First-principles data

Crystal & Space group & Method & Remark & Net magnetic moment [μB/atom] \\
\hline
BaHg & Pm-3m & r²SCAN+rVV10 & - & 0.00 \\
AcSb & Fm$\bar{3}$m & r²SCAN+rVV10 & - & 0.00 \\
BeB$_{4}$ & Pnma & r2SCAN meta-GGA & - & 0.00 \\
CsCuTeSe3 & P213 & r2SCAN meta-GGA & - & 0.00 \\
Ag$_{3}$SnGe$_{4}$P$_{6}$ & I$\bar{4}$2m & r2SCAN meta-GGA & - & 0.00 \\
Cs$_{2}$Na$_{3}$InO$_{4}$ & P2$_{1}$/c & r2SCAN meta-GGA & - & 0.00 \\
MgAl2SiP4 & Pmn21 & HSE06 hybrid DFT & - & 0.00 \\
SrLaFe$_{9}$Pt$_{3}$InSb$_{36}$ & P3 & r2SCAN meta-GGA & - & 0.00 \\
calcite-type AlBO3 & R-3c & PBE0 & - & 0.00 \\
Sc$_{2}$NbN$_{3}$ & P$\bar{3}$m1 & r2SCAN meta-GGA & - & 0.00 \\
TiGeSi & Cmcm & r2SCAN meta-GGA & - & 0.00 \\
TaVW$_{5}$Re & R3m & r2SCAN meta-GGA & - & 0.00 \\
2H-TaSe$_{2}$ & P6$_{3}$/mmc & optB86b-vdW & - & 0.00 \\
HfPo2Te3 & Cmcm & rev-vdW-DF2 & - & 0.00 \\
Ho6MgFeNi8Sb8 & F-43m, No. 216 & r2SCAN meta-GGA & 4f moments left out; the magnetic order is undecided & 0.00 \\
LiCa$_{4}$GaAs$_{4}$ & Cm & r2SCAN meta-GGA & - & 0.00 \\
LiTaIrAl & F$\bar{4}$3m & r2SCAN meta-GGA & - & 0.00 \\
CsCuGeTe$_{3}$ & C222$_{1}$ & r²SCAN+rVV10 & - & 0.00 \\
LaPr$_{4}$Ga & P$\bar{3}$m1 & r2SCAN meta-GGA & 4f moments left out & 0.00 \\
HgNi$_{3}$O$_{2}$(TeO$_{3}$)$_{2}$ & R$\bar{3}$m & r²SCAN+U & - & 0.00 \\
W$_{5}$Mo$_{4}$Re$_{3}$C$_{12}$ & P$\bar{6}$ & r2SCAN meta-GGA & - & 0.00 \\
CsAgIn$_{2}$Te$_{4}$ & P3$_{1}$21 & r²SCAN+rVV10 & - & 0.00 \\
RuBe2Si & F-43m & r2SCAN meta-GGA & - & 0.00 \\
Cu2In2TeS3 & C2 & r²SCAN+rVV10 & - & 0.00 \\